First-principles data

crystal; space group; method; remark; ΔEf [eV per atom]
orthorhombic AuCa2Pt; Amm2; PET-OMAD-S (machine-learned potential); -; -0.79
Ga5As4Sb; I-4m2; PET-MAD-S 1.6 (machine-learned potential); -; -0.39
trigonal Au2BaGa2Mg; P-3m1; GGA-PBEsol; -; -0.60
monoclinic CaMoO6Pb2; C2/m; r²SCAN; -; -2.06
trigonal DyFe2O6; P-31m; r²SCAN; -; -2.04
orthorhombic Au2GeSe2Te; Imm2; optB88-vdW; doubtful: it includes the strain energy of another functional's geometry; 0.04
monoclinic Al4N3P; Cm; PBEsol+D3; doubtful: it includes the strain energy of another functional's geometry; -1.04
tetragonal CdNa2Se4Si; I-42m; r²SCAN; -; -0.93
tetragonal AlInS4Zn; I-4; GGA-PBEsol; -; -0.84
cubic Cu4NbZn; F-43m; optB86b-vdW; -; 0.10
Ba2N2Cl; C2/c; r²SCAN; -; -1.44
cubic BaCaO6RaW; F-43m; GGA-PBEsol; -; -2.89